Within RPA+rSE@PBEsol//r²SCAN+rVV10, aniline adsorbed on amorphous SiO2 with 4.1 OH per nm² (adsorbed as the whole molecule, 0.69 per square nanometre) (remark: the same calculation in CCSD(T)-corrected RPA+rSE missed its lab check; one small patch, and a learned potential made the glass; the surface is metastable, as it has a lower form) is found to have an adsorption energy, negative when adsorption is favourable of -1.03 eV.

Within rev-vdW-DF2, CO adsorbed on Ru(10-15) precovered with 8.9 CO per nm² (1.35 nm² cell) (remark: this method missed its lab check on clean surfaces; the layer rearranges into a higher form than its reference, and a lower one may exist; the search may have missed a lower arrangement of the layer) is found to have a surface binding energy of the adsorbate, E_b (negative if bound) of -1.76 eV and a coverage-induced change in adsorption energy from the clean surface (positive if weaker) of 0.41 eV.

Within rev-vdW-DF2//r²SCAN+rVV10, W(CO)6 adsorbed on Si(100)-(2×1), with one NH2 and one H on each dimer, and every NH2 on the same side of the row (coverage 0.85 per nm², intact) (remark: not checked against measurements) is found to have an adsorption energy, negative when adsorption is favourable of -0.37 eV.

Within HSE06-D3//r²SCAN+rVV10, SiH3(NEt2) adsorbed on bare monoclinic HfO2(-111) (adsorbed as the whole molecule, 0.76 per square nanometre) (remark: not checked against measurements) is found to have an adsorption energy, negative when adsorption is favourable of -2.04 eV.

Within RPBE-D3//r²SCAN+rVV10, ZrCp(NMe2)3 adsorbed on bare α-Al2O3(0001) (adsorbed as the whole molecule, 0.73 per square nanometre) (remark: not checked against measurements; partly dissociated, with a bond stretched by over 18%; at best metastable, as a reacted form is lower in r2SCAN+rVV10) is found to have an adsorption energy, negative when adsorption is favourable of -3.90 eV.

Within rev-vdW-DF2, PhSH adsorbed on bare TiN(100) (adsorbed as the whole molecule, 0.86 per square nanometre) (remark: the same calculation in r2SCAN+rVV10 missed its lab check) is found to have an adsorption energy, negative when adsorption is favourable of -1.03 eV.

Within rev-vdW-DF2, MoO2Cl(ads) on Mo(111) (remark: this method missed its lab check) is found to have a surface binding energy of the adsorbate, E_b (negative if bound) of -6.96 eV and a formation energy (reference phases: Mo(s), HCl(g), H2O(g), H2(g)) of -5.18 eV.